DFT results

At the DFT (r2SCAN) level, Au_Pt (site 2 of 2) in PdPt4V5 (P4/mmm) (25% Au doping) shows a D(E) averaged from about 0.4 eV below to about 0.4 eV above EF of 0.870 states/eV per atom.

At the PBEsol+D3(BJ) level, Na substituting for Al in NiAs-type AlAs (P63/mmc) (6.25% Na) shows a D(E) averaged from about 0.4 eV below to about 0.4 eV above EF of 0.336 states/eV per atom.

At the DFT (PBEsol) level, CePdSb2 (P4/nmm) shows a D(E) averaged from about 0.4 eV below to about 0.4 eV above EF of 1.921 states/eV per atom.

According to mBEEF, Sc2AsSb (P4/mmm) has a D(E) averaged from about 0.4 eV below to about 0.4 eV above EF of 0.135 states/eV per atom.

At the r2SCAN-L level, Al3Ca2Cu7 (P2/m) shows a D(E) averaged from about 0.4 eV below to about 0.4 eV above EF of 0.433 states/eV per atom.

According to DFT (PBEsol), Ta7Ag (Im-3m) has a D(E) averaged from about 0.4 eV below to about 0.4 eV above EF of 1.023 states/eV per atom, a G_VRH of 65.42 GPa, a Hill Young's modulus EH of 177.2 GPa, a second-order elastic constant C11 of 272.9 GPa, a second-order elastic constant C12 of 168.2 GPa and a second-order elastic constant C44 of 75.95 GPa.

According to DFT (r2SCAN), Mn4TaTi (F-43m) (remark: doubtful) has a D(E) averaged from about 0.4 eV below to about 0.4 eV above EF of 0.750 states/eV per atom, a spin polarization near EF of 48.16 % and a maximum site-projected spin moment of 1.883 Bohr magnetons.

According to DFT (r2SCAN), Pt_W in As2W (C2/m) (sublattice concentration 1/12) has a D(E) averaged from about 0.4 eV below to about 0.4 eV above EF of 0.364 states/eV per atom.

According to hybrid DFT (HSE06), Pb_Al in Al2GaY (P4/mmm) (sublattice concentration 1/16) has a D(E) averaged from about 0.4 eV below to about 0.4 eV above EF of 0.309 states/eV per atom.

At the hybrid DFT (HSE06) level, Ga2In9Mg (P4/mmm) shows a D(E) averaged from about 0.4 eV below to about 0.4 eV above EF of 0.394 states/eV per atom.

At the vdW-DF3-opt2 level, C4MoTa2W (P3m1) shows a D(E) averaged from about 0.4 eV below to about 0.4 eV above EF of 0.493 states/eV per atom.

At the DFT (r2SCAN) level, Ga3Mg (Pm-3m) (remark: doubtful) shows a D(E) averaged from about 0.4 eV below to about 0.4 eV above EF of 0.387 states/eV per atom.

At the DFT (LDA) level, Mo3NbSi2V2 (C2) shows a D(E) averaged from about 0.4 eV below to about 0.4 eV above EF of 0.517 states/eV per atom.

At the DFT (r2SCAN) level, Hf_Ta in Ga2NbTa2 (P4/mbm) (sublattice concentration 1/12) shows a D(E) averaged from about 0.4 eV below to about 0.4 eV above EF of 0.374 states/eV per atom.

At the DFT (PBEsol) level, Pt_Sc^{×} in Mg2Pt3Sc2 (R-3m) (calculated in a cell of 49 atoms) shows a D(E) averaged from about 0.4 eV below to about 0.4 eV above EF of 0.455 states/eV per atom.

At the optB88-vdW level, Zn_Ag (site 1 of 2) in Ag6CaIn6 (C2/m) (sublattice concentration 1/12) shows a D(E) averaged from about 0.4 eV below to about 0.4 eV above EF of 0.339 states/eV per atom.

At the HISS level, Vac_Ge^{×} in CaCuGe2Pt (I-4m2) (calculated in a cell of 25 atoms) shows a D(E) averaged from about 0.4 eV below to about 0.4 eV above EF of 0.316 states/eV per atom.

According to r2SCAN+SOC, Au substituting for Rh in Ca2Rh3As (R-3m) (1 in 12) has a D(E) averaged from about 0.4 eV below to about 0.4 eV above EF of 0.478 states/eV per atom.

According to DFT (r2SCAN), Rh4SiSnZn2 (P4/mmm) has a D(E) averaged from about 0.4 eV below to about 0.4 eV above EF of 0.305 states/eV per atom.

According to BEEF-vdW, Sn_Ti (site 1 of 6) in CNTi2 (P3m1) (sublattice concentration 1/24) has a D(E) averaged from about 0.4 eV below to about 0.4 eV above EF of 0.334 states/eV per atom.

At the AM05 level, Ga12Mg (Im-3) shows a D(E) averaged from about 0.4 eV below to about 0.4 eV above EF of 0.392 states/eV per atom.

According to SOGGA, Pd2Cu5 (C2/m) has a D(E) averaged from about 0.4 eV below to about 0.4 eV above EF of 0.320 states/eV per atom.

According to HISS, Ca_Sn in A15 Nb3Sn (sublattice concentration 1/8) has a D(E) averaged from about 0.4 eV below to about 0.4 eV above EF of 0.764 states/eV per atom.

According to hybrid DFT (HSE06), a neutral Sc vacancy (next to 8 Ag and 6 Sc) in Mg2Sc3Ag3 (C2/m) (32-atom cell) has a D(E) averaged from about 0.4 eV below to about 0.4 eV above EF of 0.562 states/eV per atom.